formula, symmetry, system, functional, remark, result
Cd4SSe2Te, No. 6, (001) in-plane biaxial strain of +1%, Stillinger-Weber (force field), -, E_strained − E_unstrained 1.749 meV per atom; mean in-plane normal stress in the tension-positive convention 0.986 GPa
Hf2ZrCr2N5, No. 160, (0001) in-plane biaxial strain of +1.5%, MACE-MPA-0 (machine-learned potential), -, V/N 10.8 A^3/atom
ordered W0.5Mo0.5O3, No. 65, P = 15 GPa, DFT-r2SCAN, -, maximum distance from O to its first-shell neighbors 1.874 Å; volume change -7.051 %
MoReS2Se2, Cm, -, PBE+D3(BJ), -, shortest bond length from Mo to its first coordination sphere 2.395 Å; maximum distance from Mo to its first-shell neighbors 2.576 Å
Mo3IrO8, R-3, -0.8% biaxial strain in the (0001) plane, DFT-PBE, -, a-axis length 6.998 Å; c 8.689 Å; crystal density 8.219 g cm⁻³; mean nearest-neighbour distance 2.026 Å; shortest bond length from Mo to its first coordination sphere 2.024 Å; maximum distance from Mo to its first-shell neighbors 2.042 Å
MgZnSbI, No. 156, -, DFT (LDA), without LO-TO splitting, top zone-centre optical mode 316 cm-1
MnMoN2, No. 187, P = 6 GPa, DFT-PBEsol, -, volume change -1.736 %
Hg2ZnTe3, No. 5, -, PET-OMat-S (machine-learned potential), without LO-TO splitting, top zone-centre optical mode 182 cm-1